DFT-PBEsol run on CoAuIn in Imma finished: compression modulus = 128 GPa
PET-OMat-S (machine-learned potential) run on CoIr3Ge4 in Pm finished: compression modulus = 166 GPa
DFT-PBEsol run on Cu2PtAl3 in Cmmm finished: compression modulus = 151 GPa
MACE-MPA-0 (machine-learned potential) run on VAu5 in P4/mmm (remark: not the ground state) finished: compression modulus = 132 GPa